Calculated properties

crystal & system & theory & remark & result \\
\hline
the reaction SiC* → C* + Si* on Mo(321) & - & RPBE//rev-vdW-DF2 & - & energy barrier for the surface reaction from the adsorbed initial state 0.67 eV \\
surface reaction CH3CCH(a) → CH3CC(a) + H(a) on the Si termination of hexagonal MoSi2(10-11) & - & optB88-vdW//rev-vdW-DF2 & the same calculation in rev-vdW-DF2 missed its lab check; a much lower path may exist & energy barrier for the surface reaction from the adsorbed initial state 1.55 eV; transition-state level on the energy profile, with the gas-phase reactant as zero -1.01 eV \\
*CH3O → *CH3 + *O over Ru(10-15) & - & RPBE//rev-vdW-DF2 & - & energy barrier for the surface reaction from the adsorbed initial state 1.47 eV \\
the reaction cyclo[C(CH3)(SiH2)CHCHCHCH]* → cyclo[C(CH3)(SiH)CHCHCHCH]* + H* on Si-terminated PtSi(011) (axes b < a < c) & - & optB88-vdW//rev-vdW-DF2 & the same calculation in rev-vdW-DF2 missed its lab check; the saddle has no imaginary mode on a rigid slab & energy barrier for the surface reaction from the adsorbed initial state 0.77 eV \\
CH2C* → CHC* + H* on Rh(111) precovered with 6.0 CO/nm² & surface cell area 1.01 nm² & optB88-vdW//rev-vdW-DF2 & the same calculation in rev-vdW-DF2 missed its lab check on clean surfaces' barriers & energy barrier for the surface reaction from the adsorbed initial state 1.43 eV; reverse barrier referenced to the products adsorbed separately 0.75 eV; transition-state energy relative to that on the clean surface, both referenced to the gas phase 0.06 eV \\
CH2OH_ads → CHOH_ads + H_ads on silicon-terminated Mo5Si3(110) & - & r²SCAN+rVV10//rev-vdW-DF2 & the same calculation in rev-vdW-DF2 missed its lab check; the barrier may be too low, as DFT didn't follow the whole path & energy barrier for the surface reaction from the adsorbed initial state 0.71 eV \\
AlH* -> Al* + H* on Al/Ir-terminated IrAl (110) & - & r²SCAN+rVV10//rev-vdW-DF2 & the same calculation in rev-vdW-DF2 missed its lab check; an earlier saddle may be higher; only an estimate, as no saddle converged & energy barrier for the surface reaction from the adsorbed initial state 0.36 eV \\
bond scission in SiHCH3* to give CH3* and SiH* on ZrSi2(021) with Si termination (axis convention c < a < b) & - & RPBE//rev-vdW-DF2 & - & energy barrier for the surface reaction from the adsorbed initial state 1.55 eV \\
Ta(C2H5)Cl4_ads → Ta(C2H4)Cl4_ads + H_ads on aluminum-terminated Al3Ta(110) & - & rev-vdW-DF2 & this method missed its lab check; the barrier may be too low, as DFT didn't follow the whole path & energy barrier for the surface reaction from the adsorbed initial state 0.61 eV \\
*CH3N → *CH2N + *H over Cu(111) & - & rev-vdW-DF2 & this method missed its lab check & energy barrier for the surface reaction from the adsorbed initial state 1.09 eV \\
SiI3OCH(CH3)2* dissociation into SiI2OCH(CH3)2* and I* on the Si-terminated C49-TiSi2(021) surface (a < c < b) & - & rev-vdW-DF2 & this method missed its lab check & energy barrier for the surface reaction from the adsorbed initial state 0.01 eV; transition-state level on the energy profile, with the gas-phase reactant as zero -0.79 eV \\
*CH3NC(CH3)O → *CH3C(O)NCH2 + *H over Ir(111) & - & optB88-vdW//rev-vdW-DF2 & the same calculation in rev-vdW-DF2 missed its lab check & energy barrier for the surface reaction from the adsorbed initial state 0.94 eV \\
scission of surface-bound Ti(HBr)(NH2)Br into surface-bound Ti(NH2)Br and HBr on the N/Ti termination of TiN(100) & - & r²SCAN+rVV10//rev-vdW-DF2 & the same calculation in rev-vdW-DF2 missed its lab check; freeing the products takes more than this barrier; a reactant or product has no intact minimum & energy barrier for the surface reaction from the adsorbed initial state 0.11 eV \\
Ta(CH3O)2N(a) → Ta(CH3O)2(a) + N(a) step on an ε-TaN(10-11) slab terminated by N & - & r²SCAN+rVV10//rev-vdW-DF2 & the same calculation in rev-vdW-DF2 missed its lab check & energy barrier for the surface reaction from the adsorbed initial state 1.63 eV \\
reaction Al(N(CH3)2)(dmap)* → Al(N(CH3)2)* + dmap* on Al-terminated θ-CuAl2(001) & dmap: 1-dimethylamino-2-propoxide & RPBE//rev-vdW-DF2 & - & energy barrier for the surface reaction from the adsorbed initial state 1.48 eV \\
CH3NH(ads) → CH3N(ads) + H(ads) on CoSi(100) with mixed Co/Si termination & - & optB88-vdW//rev-vdW-DF2 & the same calculation in rev-vdW-DF2 missed its lab check & energy barrier for the surface reaction from the adsorbed initial state 1.45 eV \\
reaction OH* → H* + O* on Mo/N-terminated β-Mo2N(001) & - & optB88-vdW//rev-vdW-DF2 & the same calculation in rev-vdW-DF2 missed its lab check & energy barrier for the surface reaction from the adsorbed initial state 0.82 eV \\
splitting of surface-bound HCl into adsorbed chlorine and hydrogen atoms on Al/Rh-terminated RhAl(110) & - & optB88-vdW//rev-vdW-DF2 & the same calculation in rev-vdW-DF2 missed its lab check & energy barrier for the surface reaction from the adsorbed initial state 0.12 eV; transition-state level on the energy profile, with the gas-phase reactant as zero -0.17 eV \\
SiFI₃* → SiFI₂* + I* on the Si-terminated NiSi₂(111) surface & - & RPBE//rev-vdW-DF2 & the saddle is mainly another motion than the bond's breaking; the reactant is unbound in this method, so this means little & energy barrier for the surface reaction from the adsorbed initial state 0.39 eV \\
elementary step *Al(acac) → *Al + *acac over Ni(111) & acac: acetylacetonate & r²SCAN+rVV10//rev-vdW-DF2 & the same calculation in rev-vdW-DF2 missed its lab check & energy barrier for the surface reaction from the adsorbed initial state 1.63 eV \\
Ir(CH2CHCH)* dissociation into Ir* and CH2CHCH* on Si-terminated IrSi(011) (b < a < c setting) & - & rev-vdW-DF2 & this method missed its lab check; the surface itself rearranges & energy barrier for the surface reaction from the adsorbed initial state 1.20 eV \\
CH3CHO(ads) → CH3CO(ads) + H(ads) on NiSi(111) with mixed Ni/Si termination & - & r²SCAN+rVV10//rev-vdW-DF2 & the same calculation in rev-vdW-DF2 missed its lab check & energy barrier for the surface reaction from the adsorbed initial state 0.71 eV; transition-state level on the energy profile, with the gas-phase reactant as zero -1.57 eV \\
SiHN(CH3)2(ads) → SiN(CH3)2(ads) + H(ads) on Si-terminated tetragonal WSi2(112) & - & RPBE//rev-vdW-DF2 & the surface itself rearranges; the barrier may be too low, as DFT didn't follow the whole path & energy barrier for the surface reaction from the adsorbed initial state 0.68 eV \\
SiH2I_ads → SiHI_ads + H_ads on silicon-terminated Mo3Si(110) & - & r²SCAN+rVV10//rev-vdW-DF2 & the same calculation in rev-vdW-DF2 missed its lab check & energy barrier for the surface reaction from the adsorbed initial state 0.15 eV \\
cyclo[C(CH2)CCHCHCH]_ads → cyclo[C(CH)CCHCHCH]_ads + H_ads at the platinum (111) surface & - & optB88-vdW//rev-vdW-DF2 & the same calculation in rev-vdW-DF2 missed its lab check & energy barrier for the surface reaction from the adsorbed initial state 0.98 eV \\